First-principles data

| formula | system | method | remark | (+2/+1) charge transition level above the Si VBM [eV] | (+2/0) charge transition level above the Si VBM [eV] | (+1/0) charge transition level above the Si VBM [eV] |
|---|---|---|---|---|---|---|
| an O vacancy near the interface of SiO2 on Si(001) | 0.2 Å into the Si from interface 2, at a site bonded to 2 Si | DFT-r2SCAN | one site in one model; one charge is only metastable; the same calculation in HSE06 missed its lab check | -0.34 | -0.81 | -1.27 |